Simulation summary

amorphous InGaZnO4 cooled from the melt at 3 K/ps, In atom (bonded to 6 O; 3.11 Å from the defect) at an O vacancy holding two H (charge 0; as two H on metals; the missing O was bonded to 2 In and 1 Ga; nearest metals Ga at 1.9 Å, In at 2.0 Å, In at 2.5 Å, Zn at 3.1 Å and Ga at 3.4 Å) by LAK on r2SCAN geometries (remark: such values missed their lab check, which had only other elements; a learned potential made the glass) -> indium-115 quadrupolar coupling C_Q 212 MHz